Calculated properties

r2SCAN on HSE06 geometries predicts that C_N-Li_Al in wurtzite aluminium nitride (charge 0, spin 1/2, about Cs symmetry, nucleus: N with 4 Al at 1.88 to 1.92 Å, 3.3 Å from the atom with the most spin, mean of 2 alike) (remark: this charge is never the stable one; in a test radical the isotropic part was over 25% off the all-electron value) has an isotropic ¹⁴N hfcc of 5.10 MHz and an axial part b of the ¹⁴N hyperfine interaction (A∥ = a_iso + 2b) of 1.94 MHz.